DFT results

According to PBEsol, Sc2MnPt9 [I4/mmm] (remark: not the ground state) has a magnetization M of 0.34 Bohr magnetons per atom.
According to r2SCAN, La2YCu3O6 [C2/m] (-1.5% biaxial strain in the (001) plane) (remark: doubtful) has a CBM effective mass of 0.70 m_e.
According to HSE06, Mg2CdS2Te [Cmc21] (+4.5% biaxial strain in the (001) plane) has a unit-cell edge length a of 13.36 angstrom, a b-axis lattice constant of 7.613 angstrom, a length of lattice vector c of 6.554 angstrom, a density of 3.515 g/cm^3, a mean NN distance of 2.562 angstrom and a shortest Te–neighbor distance in the first coordination shell of 2.847 angstrom.
According to r2SCAN, Ni3Ag3Sn2 [P4mm] has a D(E) averaged from about 0.2 eV below to about 0.2 eV above EF of 0.542 states/eV per atom.
According to LDA, MgPb3Sn2Se6 [P3m1] (+2% strain along the [11-20] axis, no transverse cell relaxation) has an energy difference ΔE with respect to the unstrained lattice of 3.081 meV atom⁻¹ and a uniaxial normal stress (compression negative) of 1.887 GPa.
At the LDA level, ScTaO4 [P21] (+1.5% shear strain between [100] and [010]) shows a computed lowest direct bandgap of 3.110 eV.
At the PBEsol level, Mo2AuSe4 [Fd-3m] (on the lattice of Cr2AuSe4) shows a D(E) averaged from about 0.4 eV below to about 0.4 eV above EF of 0.914 states/eV per atom, a near-EF spin polarization of 27.51 %, a C11 of 64.37 GPa, a C12 of 129.7 GPa, a C44 of -70.60 GPa and a maximum local spin moment of 0.748 μ_B.
At the PBEsol level, MnNbO3 [R-3c] (spins alternating (0001) planes) shows a mean atomic volume of 11.4 Å³ per atom.
At the r2SCAN level, AlB4N5 [Imm2] shows a lowest photon energy hν with α ≥ 10 μm⁻¹ of 7.672 eV, a R(589 nm) of 12.87 %, a n(589 nm) of 2.119, an absorption index k at 589 nm of 0.000, a n(193 nm) of 2.459 and an absorption index k at 193 nm of 0.033.
At the SevenNet-0 (machine-learned potential) level, ScPtCo2 [P4/mmm] (remark: doubtful: it relaxed to a cell whose proportions differ from the given one's by over 8%) shows an E_form of -0.45 eV per atom.
At the r2SCAN level, Ta3Zr2CN4 [P3m1] shows a C33 of 743.2 GPa, a C44 of 122.1 GPa, a Voigt-Reuss-Hill Poisson ratio ν_VRH of 0.250, a longitudinal sound speed in the polycrystalline material of 6.726 km s⁻¹, a transverse acoustic velocity vT in polycrystalline form of 3.884 km s⁻¹ and a Debye temperature derived from elastic moduli of 568.9 K.
According to HSE06, BaS6 [C2/c] has a computed lowest direct bandgap of 1.824 eV.